First-principles data

rhombohedral Co4Cu (space group R-3m, no. 166); BEEF-vdW; net magnetic moment 1.28 μB per atom
monoclinic MoPt2S6 (space group C2/m, no. 12); HSE06; net magnetic moment 0.23 μB per atom
rhombohedral MoFeIrGe (space group R3m, no. 160); GGA-PBEsol; net magnetic moment 0.00 μB per atom
Na2MoOCl5 (space group I4mm); HSE06; net magnetic moment 0.11 μB per atom
tetragonal Fe3Pt2Pd (space group P4/mmm, no. 123), magnetic configuration: parallel; LDA; net magnetic moment 1.56 μB per atom
hexagonal Mo3VS8 (space group P-6m2, no. 187), 3 GPa; LDA; net magnetic moment 0.00 μB per atom
Gd2AgZn (space group P4/mmm); MS-B86bl; net magnetic moment 3.75 μB per atom
orthorhombic TiCr2NbO8 (space group C222, no. 21), 1.5 GPa; v2-sregTM; net magnetic moment 0.42 μB per atom
Co2Pt2Ni3 (space group C2/m), +2.4% uniaxial strain along [010], other dimensions held; GGA-PBEsol; net magnetic moment 0.91 μB per atom
rhombohedral RuCo4NiGa2 (space group R-3m, no. 166), in the unit cell of RuCo4NiAl2; GGA-PBEsol; net magnetic moment 0.85 μB per atom
tetragonal Sc2FeRuCo4C2 (space group I4/mmm, no. 139); GGA-PBEsol; net magnetic moment 0.19 μB per atom
Fe3PdPtNi7 (space group Pmmm); BLYP; net magnetic moment 1.17 μB per atom
tetragonal TiCrAl6 (space group P4/mmm, no. 123); GGA-PBEsol; net magnetic moment 0.17 μB per atom
tetragonal Ti2Cu3 (space group P4/nmm, no. 129), shear strain of +3.38% between the [100] and [001] directions; GGA-PBEsol; net magnetic moment 0.06 μB per atom
monoclinic NiPt (space group P2/m, no. 10); GGA-PBEsol; net magnetic moment 0.49 μB per atom [lab value: NiPt (disordered, Fm-3m): saturation moment per atom = 0.25 μB (disordered, vibrating sample magnetometer)]
orthorhombic GdWO4 (space group Cmmm, no. 65); r²SCAN; net magnetic moment 1.17 μB per atom
hexagonal VPt3 (space group P6_3/mmc, no. 194), ferromagnetic; TASK; net magnetic moment 0.31 μB per atom [lab value: VPt3 (Cu3Au type, Pm-3m): saturation moment per atom = 0.0253 μB (atomically ordered)]
Mn2Pt10AsP (space group I4/mmm), spins alternating (101) planes; rMS-RPBEl; net magnetic moment 0.00 μB per atom
orthorhombic MnFe5PtCo (space group Amm2, no. 38); TASK; net magnetic moment 2.51 μB per atom
monoclinic Mg4MnCd3S4Te4 (space group Cm, no. 8); AM05; net magnetic moment 0.31 μB per atom
monoclinic Fe2PdMn6 (space group C2/m, no. 12), +1.6% biaxial strain parallel to (001); TM (remark: not the ground state; doubtful); net magnetic moment 0.46 μB per atom
triclinic Eu6FeCoC8 (space group P-1, no. 2); GGA-PBEsol (remark: doubtful); net magnetic moment 2.52 μB per atom
CoCl2, isolated sheet; LDA; net magnetic moment 1.00 μB per atom
CrPt5 (space group Pm), +1.2% uniaxial strain along [010]; GGA-PBEsol; net magnetic moment 0.00 μB per atom
tetragonal RuCo8 (space group I4/mmm, no. 139); GGA-PBEsol; net magnetic moment 1.38 μB per atom
alpha-O (space group C2/m), -1.5% biaxial strain in the (100) plane; LDA; net magnetic moment 1.00 μB per atom
trigonal Pb2MnZnO2SeS (space group P3m1, no. 156); vdW-DF-cx; net magnetic moment 0.62 μB per atom
orthorhombic Mo3Pt3Co2 (space group Pmm2, no. 25), shear strain of +3% between the [001] and [100] directions; rMS-RPBEl; net magnetic moment 0.41 μB per atom
tetragonal MnAgIn2Te4 (space group I-42m, no. 121), -3% biaxial strain parallel to (001); HSE06; net magnetic moment 0.52 μB per atom
Mn4GaPb3 (space group R3); mBEEF; net magnetic moment 1.98 μB per atom
trigonal Pr2O2S (space group P-3m1, no. 164), +1.5% biaxial strain parallel to (11-20); PBEsol+U+SOC; net magnetic moment 0.78 μB per atom
trigonal Co2Pd7 (space group P-31m, no. 162); PBEsol+SOC; net magnetic moment 0.72 μB per atom